Calculated properties

amorphous SiO2 with a methylated surface, used as a model of SiOCH, having 2.8 Si-CH3 and 1.4 OH per square nanometer, reaction C4H12NSi* + NH3 → C4H14N2Si + H* at a full inhibitor layer of bis(dimethylamino)dimethylsilane (bound by SiMe2(NMe2)2 + H* → SiC4H12N* + C2H7N; 0.7 per nm²), simulation cell cross-section 1.45 nm² by optB88-vdW//r2SCAN+rVV10 (remark: r2SCAN+rVV10 missed its lab check on layers' densities and losses; one patch of a glass that a learned potential made; the slab may have a lower form) => ETS − EIS, with the adsorbed state as initial state (IS) 1.46 eV, ETS relative to the separated reactants 1.04 eV, adsorbed-product state energy with respect to the isolated reactants 0.21 eV, ΔE, separated reactants → separated products 1.31 eV, ΔE_des (gaseous product) 1.10 eV
Si(110) surface with all other surface sites capped by H, reaction I* + H* → HI(g) (recombinative desorption) at two bonded surface atoms (Si-I and Si-H), periodic surface cell, 1.25 nm² by rev-vdW-DF2//r2SCAN+rVV10 (remark: r2SCAN+rVV10 missed its lab check on barriers) => forward reaction barrier, Ea,fwd 2.73 eV